{"compound": "wurtzite AlN", "space_group": "P63mc", "system": "O on N's site next to Ti on Al's site, charge +1, spin 1/2, about Cs symmetry, nucleus: Al with 4 N at 1.87 to 1.90 Å, 3.16 Å from the atom with the most spin, mean of 2 alike", "method": "PBEsol on HSE06 geometries", "quadrupole coupling eQVzz/h of ²⁷Al [MHz]": -2.18, "net spin on the atom (in its Voronoi cell) [electrons]": 0.005}